Calculated properties

Rh2CoSn (I4/mmm) by GGA-PBEsol → density of states within about 0.2 eV of the Fermi level 1.022 states/eV per atom, mean Fermi velocity 2.630 10⁵ m/s, spin polarisation near the Fermi level -50.38 %, largest spin moment on one atom 1.706 μB
Cu₄MnSeTe₃ (Cm) by GGA-PBEsol → volume 21 Å³/atom